| compound | symmetry | method | V/N [A^3/atom] |
|---|---|---|---|
| Rb2O8IBr | I-4m2, #119 | HSE06 | 20.0 |